Calculated properties

We ran TASK on a near-interface carbon interstitial in SiO₂/4H-SiC(11̄00) (5.1 Å into the amorphous SiO2 from interface 2, bonded to 1 O + 1 Si at charge +2, bonded to 1 O + 2 Si at charge -2) (remark: one site in one model; includes a wider rearrangement of the stack; the defect moves or rebonds away from this site; not converged with the cell's size; the same calculation in HSE06 missed its lab check) and found that its transition level above valence band of 4H-SiC (+2/0) is 0.93 eV.